Computed values

Ni7AuSn8 [P-3m1] by SevenNet-0 (machine-learned potential) => K0 100 GPa
La2S2HF [P-6m2] by DFT (PBEsol) => K0 91 GPa